clean TiN(100) surface, reaction MoCl5 → MoCl4* + Cl* at a full inhibitor layer of pivalic acid (bound by tBuCOOH → C5H9O2* + ½ H2; 3.9 per nm²), A = 1.78 nm² per cell; rev-vdW-DF2//r2SCAN+rVV10 (remark: not checked against measurements; an unconfirmed saddle; the adsorbed precursor is ionized, so this holds only at about one per cell; the reference layer relaxed to a lower form); surface reaction barrier starting from the adsorbed state 1.80 eV
clean Ru(0001), reaction EtSH → C2H5S* + H* (by C-H scission; EtSH = ethanethiol), A = 1.01 nm² per cell; optB88-vdW//r2SCAN+rVV10 (remark: r2SCAN+rVV10 missed its lab check on barriers; a lower path may exist); surface reaction barrier starting from the adsorbed state 0.70 eV; saddle-point energy relative to the isolated reactants -0.90 eV